Computed values

PET-OMAD-S (machine-learned potential) gives orthorhombic Ca3O14Sr3V4 [No. 65] (remark: doubtful: the cell and its end members may not have kept one structure) an E_mix (ref. Sr3V2O7 and Ca3V2O7, both I4/mmm) of 8.128 meV/atom.